r2SCAN run on La2BiAlO6 (C2/m) finished: average Bi-site bond length (6 nearest neighbors) = 2.343 Å
PBEsol run on AsBiLi6O8 (P2) finished: average Bi-site bond length (6 nearest neighbors) = 2.113 Å